Mg2HgZn2Te5 (R3m), +2.25% [0001]/[11-20] shear strain | DFT-PBEsol | energy relative to the unstrained cell: 0.608 meV/atom | shear stress: 0.275 GPa
CrPd4Au (Pmmm) | AM05 | density of states within about 0.4 eV of the Fermi level: 1.088 states/eV per atom | spin polarisation near the Fermi level: 40.26 % | largest spin moment on one atom: 3.002 μB
Hg2BeSSe2 (P3m1) | r2SCAN+SOC | formation energy: -0.40 eV/atom
MoPt2Cu (Pmmm) | DFT-HSE06 | volume: 14.3 Å³/atom
SrYZn (P4/nmm) | DFT-r2SCAN | resistivity times mean free path, ρλ (along c): 55.64 10⁻¹⁶ Ω m²
skippenite (Bi2Se2Te) (R-3m), biaxially strained by -0.75% in the (0001) plane | r2SCAN+D3(BJ) | strain normal to the (0001) plane: 0.854 %
SrMgPdGe2 (I-4m2), +3% [100]/[001] shear strain | DFT-HSE06 (remark: without LO-TO splitting) | highest zone-center phonon frequency: 282 cm-1
Na2LiInBr2Cl4 (P1), -0.8% uniaxial strain along [100] | DFT-r2SCAN (remark: without LO-TO splitting) | highest zone-center phonon frequency: 272 cm-1
Al3GaC2O2 (Fmm2), uniaxially strained by +1.6% along [010] | AM05 | calculated smallest direct gap: 1.259 eV
MgCdZn2Te2S2 (P2) | DFT-r2SCAN | mean distance from S to its 4 nearest neighbours: 2.471 Å | mean distance from Te to its 4 nearest neighbours: 2.691 Å
Sn2SSeTe2 (P3m1) | DFT-HSE06 | density of states within about 0.2 eV of the Fermi level: 0.211 states/eV per atom
AcScSO6 (P312) | r2SCAN+D3(BJ) | mean electron effective mass: 0.56 m_e
InScO2 (C2/m) | HISS | density of states within about 0.4 eV of the Fermi level: 0.231 states/eV per atom
Ni4N (Pm-3m), +2.4% biaxial strain in the (001) plane, other dimensions held | DFT (LDA) | net magnetic moment: 0.32 μB/atom
CsInRuH6 (P312) | MACE-MPA-0 (machine-learned potential) | elastic constant C11: 100.9 GPa | elastic constant C12: 56.33 GPa | elastic constant C13: 14.90 GPa | elastic constant C33: 67.51 GPa | elastic constant C44: -5.30 GPa
NbRuBi (F-43m) | DFT-r2SCAN | formation energy: -0.15 eV/atom
SnGeC (P3m1) | DFT-PBEsol (remark: without LO-TO splitting) | highest zone-center phonon frequency: 694 cm-1
CrHfAs2 (P-3m1) | SevenNet-0 (machine-learned potential) | volume: 18.6 Å³/atom
In2Ga2S3Se (P3m1), pressurized to 4.5 GPa | DFT (LDA) | volume: 21.5 Å³/atom
Ta2Ni4Al3Ge3 (I4/mmm) | r2SCAN+rVV10 | volume: 13.3 Å³/atom
Cd2AsCl (I-42d) | PET-OMAD-S (machine-learned potential) | elastic constant C44: 13.06 GPa | Poisson's ratio (Hill average): 0.382
Au4SnSiBi4 (Pm), biaxially strained by -0.75% in the (001) plane | DFT-HSE06 | density of states within about 0.2 eV of the Fermi level: 0.301 states/eV per atom | energy relative to the unstrained cell: 0.618 meV/atom | mean in-plane stress, positive in tension: -0.513 GPa
Tl2TaSI5 (I4mm) | DFT (LDA) | formation energy: -0.79 eV/atom
In2P2S2Te5Se (P1), uniaxially strained by -0.5% along [010] | DFT-PBEsol | lowest optical phonon at the zone centre (negative if imaginary): 26.32 cm⁻¹